Computed values

TiVW4N6 (space group Pm), sulfur substituting for nitrogen (S_{N}) (site 4 of 6), 1 in every 12 substituted
functional: vdW-DF3-opt1
remark: doubtful: it includes the strain energy of another functional's geometry
substitution energy: 2.70 eV

Ti2W2CN (space group I-4m2)
functional: r2SCAN+SOC
remark: doubtful: it includes the strain energy of another functional's geometry
formation energy: -0.62 eV/atom

PtSbAs(001) surface (space group P213), 6.2 Å thin film
functional: r2SCAN meta-GGA
ionization potential: 5.01 eV

SnTiO3 (space group Pm), silver substituting for tin (Ag_{Sn}), 1 in every 6 substituted
functional: r2SCAN meta-GGA
substitution energy: 1.91 eV

NbCoTe2 (space group P3m1), sheet, 1 layer
functional: HSE06+D3(BJ)
remark: doubtful
electron affinity: 4.32 eV

copper diselenide (CuSe2) (space group P63/mmc), (11-20)-oriented surface, 9.5 Å thin film
functional: SCAN+rVV10
work function: 5.33 eV

shandite-type Pd3Tl2S2, tin substituting for thallium (Sn_{Tl}) (8-fold site), 1 in every 8 substituted
functional: optB88-vdW
density of states within about 0.4 eV of the Fermi level: 0.533 states/eV per atom

SrPd2Sb2, (100)-oriented film, ≈14 Å thick, Pd → Pt substitution at the outermost Pd sites
functional: HISS
work function: 4.25 eV

BiVO4 (space group Pbcn)
functional: DFT (PBEsol)
hole mass (harmonic mean over directions): 0.978 m_e

InAl2Sb3(010) surface (space group Imm2), 6.7 Å thin film
functional: DFT-LDA
electron affinity: 4.75 eV

CaPtAl (space group P4/nmm)
functional: MS0
density of states within about 0.2 eV of the Fermi level: 0.493 states/eV per atom

BeLa3LuS7 (space group P63), P substituting for S (site 1 of 3), 1 in 14
functional: SOGGA
remark: doubtful
net spin moment of the cell: 0.945 μB